Computed values

| formula | symmetry | case | theory | remark | result |
|---|---|---|---|---|---|
| tetragonal MgBaO2 | P4/nmm, tetragonal | - | MACE-MPA-0 (machine-learned potential) | without LO-TO splitting | highest optical phonon frequency at Γ 500 1/cm |
| MgHfCoGa | F-43m | on the lattice of MgHfRhGa | hybrid DFT (HSE06) | - | D(E) averaged from about 0.2 eV below to about 0.2 eV above EF 0.240 states/eV per atom; spin polarization near the Fermi level -28.45 %; largest local magnetic moment (spin contribution) 1.927 Bohr magnetons |
| tetragonal GaLa4Mg | P4/mmm, tetragonal | - | DFT (r2SCAN) | - | formation energy from the elements -0.23 eV atom⁻¹ |
| rhombohedral GaCuPdBa | R3m, rhombohedral | - | rev-vdW-DF2 | - | D(E) averaged from about 0.2 eV below to about 0.2 eV above EF 0.619 states/eV per atom; mean carrier speed at the Fermi energy 5.219 10⁵ m/s; Hill-averaged shear modulus GH 20.30 GPa; Young's modulus E in the Hill approximation 54.08 GPa; elastic stiffness constant C11 104.2 GPa; elastic stiffness constant C12 49.07 GPa |